| Compound | Symmetry | Case | Functional | Remark | Result |
|---|---|---|---|---|---|
| SnZn4SeTe4 | R3m | - | DFT-LDA | - | E_f -0.21 eV atom⁻¹ |
| CuAlAsBr | I2_12_12_1 | -1.6% (001) biaxial strain | GGA-PBE | - | energy difference ΔE with respect to the unstrained lattice 3.364 meV atom⁻¹; mean in-plane stress (negative in compression) -1.278 GPa |
| Li2AgSn2 | I41/amd | - | GGA-PBEsol | - | density of states N(E) averaged over approximately E_F ± 0.2 eV 0.244 states/eV per atom |
| Zr3Fe4Sb2 | P-62m | at 3 GPa | PET-OMAD-S (machine-learned potential) | - | average volume per atom 16.1 A^3/atom |
| MoPt | P4/mmm | - | GGA-PBEsol | - | density of states N(E) averaged over approximately E_F ± 0.2 eV 0.931 states/eV per atom; average electron speed at the Fermi level 4.353 10⁵ m/s |
| Re3Mn3In2C2 | P-4m2 | - | GGA-PBE | not the ground state | density of states N(E) averaged over approximately E_F ± 0.2 eV 0.772 states/eV per atom; electron spin polarization in an energy window around E_F -15.38 %; largest local spin magnetic moment μ_spin 2.282 μB |
| Ti | Im-3m | at 2 GPa | GFN1-xTB (tight binding) | - | H − H(P6/mmm) -22.96 meV atom⁻¹ |
| ordered Ge0.5Si0.5O2 | Cmmm | +2.4% axial strain in the [001] direction | PBE+D3(BJ) | - | mean high-frequency relative permittivity 3.932 |
| GaZnInO4 | R3m | - | GGA-PBE | doubtful | m_h* (harmonic average over directions) 0.987 m0 |
| MoSeO6 | Pmn2_1 | - | rev-vdW-DF2 | doubtful | density of states N(E) averaged over approximately E_F ± 0.4 eV 0.180 states/eV per atom |
| GaAl7N8 | Pmm2 | - | HSE06 hybrid DFT | - | calculated minimum vertical band gap 4.494 eV |
| TiVO4 | I-4m2 | at 4 GPa | GGA-PBE | - | density of states N(E) averaged over approximately E_F ± 0.2 eV 0.508 states/eV per atom; electron spin polarization in an energy window around E_F 96.04 %; largest local spin magnetic moment μ_spin 1.096 μB |